Simulation summary

According to HSE06 on r2SCAN+rVV10 geometries, a free-standing (110) film of 2 cation layers cut from tetragonal (P42/nmc) ZrO2 (indexed on a 3.6 × 3.6 × 5.2 Å cell, in-plane lattice relaxed, with areas as cut, bare) (remark: not checked against measurements; the film left that phase as it relaxed, and what it became depends on the search) has a surface excess energy per unit area relative to the parent crystal, averaged over both sides of 0.571 J/m2, an energy with respect to the bulk monoclinic (P21/c) phase of 566.4 meV per cation and a magnitude of the vacuum-level offset between the two faces of 0.00 eV.